Computed values

| Formula | Space group | Case | Functional | Remark | Result |
|---|---|---|---|---|---|
| gas-phase negative ion formation via e⁻ + GeOF₂ → GeOF + F⁻ | - | - | CCSD(T)//ωB97X-D3(BJ) | not checked against measurements | 0 K thermochemical threshold energy 1.32 eV |
| reduced-density amorphous InGaZnO₄ (ρ = 5.24 g cm⁻³) | - | Ga atom (with a share of the trapped electrons; neighbours O at 1.85, 1.85 and 1.87 Å; nearest metal Zn at 2.55 Å; 1.63 Å from the defect) at an O vacancy (charge 0; the missing O was bonded to 1 Ga and 2 Zn; nearest metals Zn at 1.4 Å, Zn at 1.6 Å, Ga at 1.6 Å, Zn at 3.5 Å and Ga at 3.6 Å) | HSE06 ΔSCF on r²SCAN geometries | not checked against measurements; a learned potential made the glass | core-electron binding energy shift ΔCEBE of Ga 2p from the Ga mean in the defect-free film -0.64 eV |
| single gas-phase pair of neutral Ba and Lu atoms | - | lowest state identified, spin-unrestricted SCF | scalar-relativistic Hartree-Fock | unlike r2SCAN's | net number of unpaired electrons at 2.6 Å 1; net number of unpaired electrons at 2.8 Å 1 |
| EtOH adsorbed on α-cristobalite SiO2(101) with 4.9 single silanols per nm² | - | molecular adsorbate, areal density 0.61 nm⁻² | r²SCAN+rVV10 | - | surface deformation energy 0.26 eV; molecular deformation energy on adsorption 0.02 eV; adsorbate-slab interaction energy, excluding deformation energies -1.15 eV; adsorption energy contribution from nonlocal vdW correlation -0.14 eV |
| Si–N bond cleavage in the silicon oxynitride cluster model Si(OSiH₃)₂(NH₂)-NHSiH₃ by HF₂⁻ in aqueous solution | - | 3 added explicit waters, c(etchant) = 1 mol/L, along the associative path | ωB97M-V/SMD//B3LYP-D4 | this method missed its lab check; probably overstates the barrier, as another protonated group would leave first; ωB97M-V's Si-N barriers are far below those from measured etch rates | contribution of the gas-phase electronic energy to Δ‡G at T = 25 °C 16.2 kJ/mol; solvation contribution to the Gibbs free energy of activation (implicit solvent, 25 °C) 25.0 kJ/mol; zero-point vibrational energy (ZPVE) contribution to the Gibbs energy of activation at 25 °C -1.5 kJ/mol; thermal enthalpy contribution to the Gibbs free energy of activation at 25 °C -3.7 kJ/mol; entropic barrier −TΔS‡ at 25 °C 7.9 kJ/mol |
| organosilicate glass (SiCOH) with 25% of its bridges as Si-CH₂-Si (Si₃₂C₁₆O₄₈H₃₂ model) | - | one HF molecule | rev-vdW-DF2 on r²SCAN+rVV10 geometries | not checked against measurements; the glass is a bond-switching model | median permeation barrier over 5 cells (highest point on the lowest-barrier path through the glass, relative to the free gas) -0.04 eV; migration barrier from the lowest-energy site to the highest saddle point on the most favorable path through the glass, median across 5 simulation cells 0.50 eV |
| B2 YMg | Pm3̄m, no. 221 | r²SCAN geometry | LAK + Boltzmann transport with a constant mean free path | not checked against measurements | transverse ordinary magnetoresistance Δρ/ρ_0 (three-axis mean, B × mean free path = 100 T·nm) 0.82 %; transverse ordinary magnetoresistance Δρ/ρ_0 (three-axis mean, B × mean free path = 1000 T·nm) 15 %; orbital contribution to the longitudinal magnetoresistance at Bλ = 100 T nm, averaged over x, y and z 0.39 %; orbital contribution to the longitudinal magnetoresistance at Bλ = 1000 T nm, averaged over x, y and z 6.3 % |
| single gas-phase pair of neutral In and W atoms | - | lowest state identified, spin-unrestricted SCF | scalar-relativistic r²SCAN | spin-contaminated, so the true ground state's may differ | net number of unpaired electrons at 0.4 Å 3; net number of unpaired electrons at 0.6 Å 1; net number of unpaired electrons at 2.2 Å 5 |